First-principles data

triclinic bismuth tantalate / hybrid DFT (HSE06) / magnetic moment 0.00 μ_B/atom
SrLa2Ga5 (R-3m) / r2SCAN+rVV10 / magnetic moment 0.00 μ_B/atom
Cu2AlBTe4 (I-4) / hybrid DFT (HSE06) / magnetic moment 0.00 μ_B/atom
FeB2 (iron diboride) (Cmcm) / DFT (r2SCAN) / magnetic moment 0.00 μ_B/atom